Calculated properties

CuHgO2 [No. 12] / MACE-MPA-0 (machine-learned potential) / volume: 14.8 Å³/atom